Relaxed structures from a DFT study of the aqueous equilibrium [Cd(C2H3O2)(H2O)5]⁺ + C2H3O2⁻ ⇌ [Cd(C2H3O2)2(H2O)3] + 2 H2O; ligand, in any protonation state: acetate

They can include metastable forms and fragments. Learned potentials proposed many of the starting structures.

A dissolved species (4 C, 1 Cd, 10 H and 6 O atoms, singlet), relaxed in B3LYP-D4 in a continuum of water:
21
pbc="F F F"
Cd -0.114 -0.438 -0.03
O 1.374 -0.602 1.758
C 0.841 0.37 2.385
C 1.374 0.755 3.742
O -0.149 0.989 1.892
H 2.451 0.552 3.813
H 1.164 1.81 3.963
H 0.861 0.136 4.497
O -1.411 0.466 -1.75
C -0.424 1.087 -2.26
C -0.623 1.885 -3.524
O 0.726 1.014 -1.731
H -1.642 2.293 -3.574
H 0.119 2.689 -3.605
H -0.488 1.203 -4.38
O -1.919 -1.698 0.792
O 0.772 -2.31 -1.138
H -2.239 -2.341 0.138
H -1.662 -2.231 1.563
H 0.712 -3.118 -0.602
H 0.279 -2.511 -1.951

A dissolved species (4 C, 1 Cd, 12 H and 7 O atoms, singlet), relaxed in B3LYP-D4 in a continuum of water:
24
pbc="F F F"
Cd -0.308 0.084 0.22
O -1.614 1.931 0.892
C -0.748 2.285 1.753
C -1.016 3.481 2.631
O 0.324 1.621 1.901
H -1.63 4.224 2.103
H -0.08 3.934 2.981
H -1.583 3.136 3.512
O 1.224 -1.525 -0.138
C 1.508 -1.903 -1.324
C 2.508 -3.028 -1.479
O 0.981 -1.407 -2.359
H 3.094 -3.179 -0.564
H 1.951 -3.954 -1.699
H 3.173 -2.832 -2.332
O -1.377 -1.311 1.813
O 0.795 1.287 -1.564
O -1.6 -0.837 -1.55
H -1.592 -2.184 1.446
H -2.231 -0.938 2.087
H 0.925 0.499 -2.136
H 0.171 1.855 -2.043
H -0.815 -1.087 -2.092
H -2.062 -0.151 -2.058

A dissolved species (4 C, 1 Cd, 14 H and 8 O atoms, singlet), relaxed in B3LYP-D4 in a continuum of water:
27
pbc="F F F"
Cd -0.407 -0.183 0.15
O -1.418 2.919 0.388
C -0.503 2.878 -0.485
C -0.119 4.159 -1.194
O 0.102 1.808 -0.818
H -0.937 4.433 -1.881
H 0.808 4.044 -1.77
H -0.015 4.976 -0.465
O 1.682 -1.043 0.384
C 1.925 -2.265 0.12
C 3.355 -2.746 0.239
O 1.038 -3.087 -0.253
H 3.747 -2.923 -0.776
H 3.992 -2.009 0.745
H 3.385 -3.706 0.774
O -0.482 1.025 2.214
O -2.695 0.501 -0.057
O -1.16 -2.208 1.168
O -0.511 -1.434 -1.89
H -0.042 -2.226 -1.539
H -3.237 0.158 0.672
H -0.913 1.827 1.837
H -2.028 -2.478 0.828
H -2.522 1.445 0.164
H -1.413 -1.733 -2.087
H -0.503 -2.779 0.703
H -1.129 0.646 2.83

A dissolved species (4 C, 1 Cd, 8 H and 5 O atoms, singlet), relaxed in B3LYP-D4 in a continuum of water:
18
pbc="F F F"
Cd -0.157 0.277 -0.11
O -1.135 -0.124 1.954
C -1.856 -1.055 1.476
C -2.847 -1.766 2.359
O -1.765 -1.365 0.247
H -3.806 -1.225 2.295
H -3.012 -2.795 2.013
H -2.517 -1.757 3.406
O 1.46 -0.266 -1.682
C 2.337 0.428 -1.076
C 3.725 0.546 -1.647
O 2.035 1.047 -0.008
H 3.735 1.406 -2.337
H 3.992 -0.353 -2.218
H 4.461 0.734 -0.854
O -1.322 2.067 -0.953
H -2.278 1.9 -1.008
H -1.05 2.299 -1.857

A dissolved species with 12 outer waters (4 C, 1 Cd, 36 H and 19 O atoms, singlet), relaxed in B3LYP-D4 in a continuum of water:
60
pbc="F F F"
Cd 0.733 0.814 0.133
O -0.024 2.904 1.243
C 0.93 2.859 2.084
C 0.964 3.857 3.212
O 1.825 1.969 1.986
H 1.922 3.833 3.744
H 0.153 3.609 3.916
H 0.766 4.867 2.825
O 2.575 -0.699 0.18
C 2.169 -1.445 -0.762
C 2.917 -2.707 -1.102
O 1.109 -1.152 -1.397
H 3.937 -2.69 -0.701
H 2.372 -3.553 -0.65
H 2.931 -2.865 -2.19
O -0.376 -0.277 1.864
O 1.751 2.147 -1.502
O -1.325 0.892 -0.979
H -0.156 -1.236 1.946
H -1.359 -0.215 1.868
H 1.582 1.684 -2.361
H 1.224 2.982 -1.522
H -1.381 1.029 -1.956
H -1.9 1.562 -0.535
O 2.578 0.385 4.104
H 2.313 1.011 3.389
H 1.803 0.33 4.683
O 2.951 -1.932 2.601
H 2.824 -1.166 3.21
H 2.986 -1.51 1.712
O -0.255 -3.143 -2.675
H 0.288 -2.404 -2.309
H -1.059 -2.705 -3.024
O -1.242 -3.528 -0.076
H -0.814 -3.51 -0.963
H -0.539 -3.311 0.572
O -2.848 -1.372 -0.62
H -2.267 -2.131 -0.358
H -2.235 -0.608 -0.745
O -2.605 -1.686 -3.35
H -2.874 -1.635 -2.399
H -3.37 -2.041 -3.828
O -2.715 2.5 0.747
H -2.97 1.685 1.23
H -1.842 2.746 1.117
O 1.224 0.517 -3.645
H 1.247 -0.201 -2.979
H 0.262 0.657 -3.793
O 0.197 4.387 -1.078
H -0.653 4.366 -1.543
H 0.015 3.977 -0.202
O -1.535 0.805 -3.696
H -2.077 1.413 -4.221
H -2.002 -0.068 -3.706
O -3.143 -0.066 1.782
H -3.252 -0.639 0.985
H -3.704 -0.446 2.474
O 0.461 -2.874 2.086
H 0.12 -3.353 2.856
H 1.395 -2.619 2.321

A dissolved species with 12 outer waters (4 C, 1 Cd, 38 H and 20 O atoms, singlet), relaxed in B3LYP-D4 in a continuum of water:
63
pbc="F F F"
Cd 0.39 0.538 -0.259
O -1.238 3.534 -0.971
C -0.027 3.569 -1.333
C 0.578 4.882 -1.778
O 0.741 2.554 -1.322
H -0.194 5.633 -1.986
H 1.214 4.73 -2.663
H 1.227 5.251 -0.966
O 2.597 -0.103 -0.264
C 3.096 -1.213 0.108
C 4.541 -1.483 -0.239
O 2.436 -2.1 0.719
H 4.563 -1.974 -1.227
H 5.114 -0.549 -0.311
H 5.001 -2.164 0.49
O 0.606 1.766 1.781
O -1.918 1.027 -0.349
O -0.072 -1.383 1.013
O 0.146 -0.472 -2.359
H 0.699 -1.29 -2.47
H -2.285 1.005 0.567
H -0.089 2.467 1.813
H -0.782 -1.98 0.671
H -1.815 1.988 -0.594
H -0.788 -0.769 -2.421
H 0.82 -1.824 0.922
H 0.356 1.144 2.502
O -2.276 -2.72 0.172
H -2.985 -2.216 0.657
H -2.485 -3.658 0.292
O 3.101 3.07 1.619
H 3.322 2.887 0.679
H 2.247 2.605 1.748
O 2.606 -4.778 0.596
H 2.676 -3.795 0.709
H 2.482 -5.129 1.49
O 3.473 2.36 -1.106
H 3.379 1.41 -0.868
H 2.542 2.605 -1.312
O -0.559 -0.17 3.346
H -0.379 -0.654 4.165
H -0.377 -0.79 2.593
O 0.39 -4.491 -1.002
H -0.264 -3.978 -0.503
H 1.121 -4.673 -0.36
O -4.209 -1.182 1.292
H -3.811 -0.344 1.601
H -4.677 -0.957 0.454
O -2.779 1.111 2.293
H -2.053 0.652 2.774
H -2.497 2.05 2.263
O -2.615 -1.011 -2.019
H -2.454 -0.219 -1.452
H -2.482 -1.759 -1.396
O 1.651 -2.696 -2.631
H 1.189 -3.376 -2.077
H 1.622 -3.042 -3.535
O -1.491 3.559 1.79
H -1.494 3.73 0.822
H -1.44 4.427 2.218
O -5.312 -0.815 -1.243
H -4.43 -0.865 -1.679
H -5.65 0.066 -1.462

A dissolved species with 12 outer waters (4 C, 1 Cd, 40 H and 21 O atoms, singlet), relaxed in B3LYP-D4 in a continuum of water:
66
pbc="F F F"
Cd -0.616 -0.097 -0.921
O -2.461 2.781 -1.388
C -1.416 2.785 -2.097
C -0.97 4.08 -2.738
O -0.697 1.75 -2.297
H -0.692 3.912 -3.788
H -0.067 4.432 -2.213
H -1.749 4.848 -2.669
O 1.439 -1.068 -1.287
C 1.638 -2.33 -1.325
C 3.073 -2.799 -1.219
O 0.71 -3.175 -1.43
H 3.156 -3.878 -1.395
H 3.7 -2.251 -1.936
H 3.448 -2.565 -0.21
O -0.932 2.553 2.491
O -2.894 0.383 -0.438
O -1.117 -1.741 0.773
O -1.296 -1.687 -2.523
H -0.716 -2.416 -2.192
H -3.028 0.335 0.534
H -1.748 2.936 2.093
H -1.851 -1.374 1.332
H -2.877 1.34 -0.726
H -2.228 -1.922 -2.301
H -1.472 -2.539 0.351
H -1.213 1.867 3.135
O 0.438 1.237 0.635
H -0.119 1.722 1.31
H 1.134 0.752 1.153
O -1.497 0.436 4.232
H -0.777 -0.233 4.386
H -1.892 0.608 5.1
O -2.99 3.792 1.13
H -3.895 3.495 1.312
H -2.816 3.514 0.203
O 1.121 -2.438 2.15
H 0.307 -2.162 1.662
H 1.292 -3.344 1.808
O 0.474 -1.408 4.608
H 0.72 -1.881 3.775
H 0.189 -2.103 5.22
O 1.786 2.379 -3.359
H 2.394 1.615 -3.467
H 0.91 2.019 -3.088
O 2.47 -0.057 1.905
H 3.059 -0.006 1.126
H 2.136 -0.984 1.933
O -3.938 -1.776 -1.775
H -4.214 -2.437 -1.122
H -3.701 -0.975 -1.249
O 1.236 -4.878 0.757
H 0.978 -4.427 -0.078
H 0.472 -5.425 0.995
O 2.291 2.91 -0.659
H 1.545 2.432 -0.232
H 2.117 2.831 -1.625
O 3.614 0.435 -0.704
H 3.273 1.357 -0.642
H 2.808 -0.103 -0.911
O -3.019 -0.438 2.184
H -3.801 -0.915 2.499
H -2.543 -0.117 2.994
O 3.836 0.452 -3.498
H 3.574 -0.442 -3.766
H 3.905 0.405 -2.515
